[DFT (LDA)] HfSe2I2 [P-1, #2] (remark: doubtful: it includes the strain energy of another functional's geometry): enthalpy of formation = -1.06 eV atom⁻¹
[DFT (LDA)] Co3Pt2Ni [P3m1]: density of states N(E) averaged over approximately EF ± 0.2 eV = 1.079 states/eV per atom, spin polarization near the Fermi level = -65.36 %, highest spin magnetic moment among all atomic sites = 1.844 μ_B
[DFT (LDA)] LuN2 [Fm-3m, #225], lattice parameters set to NpN2 values (remark: doubtful): elastic tensor component C11 = 0.01 GPa
[DFT (r2SCAN)] AgCuGa2Te3Se [Cm]: density ρ = 5.837 g cm⁻³, mean NN distance = 2.513 Å
[PET-OMat-S (machine-learned potential)] Mg3Cd3Se5Te [P3m1, #156] (remark: without LO-TO splitting): highest optical phonon frequency at Γ = 291 cm-1
[hybrid DFT (HSE06)] AuCd4 [I4/mmm, #139] (remark: doubtful: it relaxed to a cell whose proportions differ from the given one's by over 8%): theoretical Eg = 0.00 eV
[DFT (LDA)] Hg5ZnS4Te2 [P3m1, #156]: enthalpy of formation = -0.27 eV atom⁻¹
[DFT (LDA)] AuSbSn [R-3m, #166]: theoretical Eg = 0.00 eV
[WC] MgTlO6I [P312, #149]: enthalpy of formation = -0.93 eV atom⁻¹
[HSE06+D3(BJ)] C6H6O7 [P212121, #19], at a pressure of 0.5 GPa (remark: doubtful): directional harmonic mean hole mass ⟨1/mh*⟩⁻¹ = 7.009 m0
[DFT (PBEsol)] Cs2PbTe2 [Ibam] (remark: doubtful): directional harmonic mean hole mass ⟨1/mh*⟩⁻¹ = 0.884 m0
[r2SCAN+D3(BJ)] C7H3ClN2O2 [P-1, #2], at a pressure of 1.5 GPa: theoretical Eg = 2.78 eV